Computed values

We ran PBEsol on the point defect V_Bi^{0} (site 1 of 2) in CaBi2ZrO6 in R3, No. 146 (30-atom cell) and found that its total spin magnetic moment of the cell is 1 μB and its maximum local spin moment is 0.208 μB.

We ran MS0 on Ca2La2Pd2CuAg in Cm, No. 8 (remark: doubtful: it includes the strain energy of another functional's geometry) and found that its CaLaPdCu–CaLaPdAg mixing energy (Amm2 endmembers as reference) is 2.287 meV per atom.

When AuInBi(11-20) in P63mc, No. 186 (9.0 Å film) is calculated with r²SCAN, the work function φ is 3.82 eV.

We ran r²SCAN on RbLiHgF6(11-20) in P312, No. 149 (5.4 Å film) and found that its valence band maximum below the vacuum level is 8.18 eV.

When the point defect As_N in BeCN2 in I-42d, No. 122 (1 in 24) is calculated with M11, the calculated width of the largest electronic gap close to E_F is 8.708 eV and the calculated occupied-unoccupied gap is 8.708 eV.

When Sc2ZrNiAu2Al3(010) in Amm2, No. 38 (6.2 Å film) is calculated with r²SCAN, the surface energy per unit area is 1.74 J/m2.

We ran PBEsol on a neutral Rh vacancy in FeIr2Rh in Pmm2 (32-atom cell) (remark: not the ground state) and found that its mean outward NN displacement Δr around the defect is -0.034 Å and its maximum atomic displacement in the host lattice is 0.050 Å.

When the point defect Si_C in Sc2RuAgC in P4/mmm, No. 123 (1 in 6) is calculated with r²SCAN, the substitution energy E_sub is 2.96 eV.